DFT results

r2SCAN meta-GGA predicts that a neutral Be-site vacancy (V(Be)) in K2BeO2 (space group P2_1/c) has a change in total supercell magnetisation on introducing a vacancy of 0.00 Bohr magnetons.
r2SCAN meta-GGA gives a neutral Y vacancy in YRhIn2 (space group Cmcm) a change in total supercell magnetisation on introducing a vacancy of 0.00 Bohr magnetons.
r2SCAN meta-GGA gives a neutral Mg-site vacancy (V(Mg)) in Mg3Au2Sn (space group P4/mmm) a change in total supercell magnetisation on introducing a vacancy of 0.00 Bohr magnetons.
r2SCAN meta-GGA predicts that a neutral Se-site vacancy (V(Se)) in Ho2ScSiSe2 (space group Immm) (remark: 4f moments left out) has a change in total supercell magnetisation on introducing a vacancy of 0.00 Bohr magnetons.
r2SCAN+rVV10 gives a neutral I-site vacancy (V(I)) in Cs4TlI5 (space group I4) a change in total supercell magnetisation on introducing a vacancy of 1 Bohr magnetons.
r2SCAN meta-GGA gives a neutral O-site vacancy (V(O)) in KSbO3-type Bi3Ru3O11 a change in total supercell magnetisation on introducing a vacancy of -1.72 Bohr magnetons.
r2SCAN meta-GGA gives a neutral N vacancy in Sc5InN4 (space group R-3m) a change in total supercell magnetisation on introducing a vacancy of 0.00 Bohr magnetons.
r2SCAN meta-GGA predicts that a neutral Zn vacancy in Ni3Zn (space group Pm-3m) has a change in total supercell magnetisation on introducing a vacancy of 0.87 Bohr magnetons.
r2SCAN meta-GGA predicts that a neutral O-site vacancy (V(O)) in Sr4Ru4O11 (space group Pm) has a change in total supercell magnetisation on introducing a vacancy of -0.08 Bohr magnetons.
r2SCAN+rVV10 predicts that a neutral Mg-site vacancy (V(Mg)) in Mg2HgSe3 (space group Cmc2_1) has a change in total supercell magnetisation on introducing a vacancy of 0.00 Bohr magnetons.
r2SCAN meta-GGA gives a neutral Si-site vacancy (V(Si)) in olivine-type Mn2SiS4 (space group Pnma) a change in total supercell magnetisation on introducing a vacancy of 3.22 Bohr magnetons.
r2SCAN+rVV10 gives a neutral Cd-site vacancy (V(Cd)) in Mg3CdS4 (space group I-42m) a change in total supercell magnetisation on introducing a vacancy of 2 Bohr magnetons.
r2SCAN meta-GGA gives a neutral Pt vacancy in Li4PtIn (space group P6/mmm) a change in total supercell magnetisation on introducing a vacancy of 0.00 Bohr magnetons.
r2SCAN meta-GGA predicts that a neutral Cu-site vacancy (V(Cu)) in sulvanite Cu3NbTe4 (space group P-43m) has a change in total supercell magnetisation on introducing a vacancy of 0.00 Bohr magnetons.
r2SCAN meta-GGA gives a neutral O-site vacancy (V(O)) in Ba3In2O6 (space group I4/mmm) a change in total supercell magnetisation on introducing a vacancy of 0.00 Bohr magnetons.
r2SCAN meta-GGA gives a neutral Pt-site vacancy (V(Pt)) in SrPtSi (space group P2_13) a change in total supercell magnetisation on introducing a vacancy of 0.00 Bohr magnetons.